DFT results

Al₃PtY [Pnma] was studied in DFT-r2SCAN, where its mean Bader charge on yttrium atoms equals 1.54 e, its mean Bader charge on platinum atoms equals -4.48 e and its mean Bader charge on aluminum atoms equals 0.98 e.
Within r2SCAN+rVV10, MoP₄Rb₆ [P6₃mc] is found to have a mean Bader charge on rubidium atoms of 0.74 e, a mean Bader charge on molybdenum atoms of 1.01 e and a mean Bader charge on phosphorus atoms of -1.36 e.
Within r2SCAN+rVV10, AgBi2Se3Cl [P21/m] is found to have a mean Bader charge on silver atoms of 0.40 e, a mean Bader charge on bismuth atoms of 1.21 e, a mean Bader charge on selenium atoms of -0.71 e and a mean Bader charge on chlorine atoms of -0.71 e.
Ca₂Ga₄MgPt₃ [P-4m2] was studied in DFT-r2SCAN, where its mean Bader charge on calcium atoms equals 1.44 e, its mean Bader charge on magnesium atoms equals 1.53 e, its mean Bader charge on platinum atoms equals -1.59 e and its mean Bader charge on gallium atoms equals 0.09 e.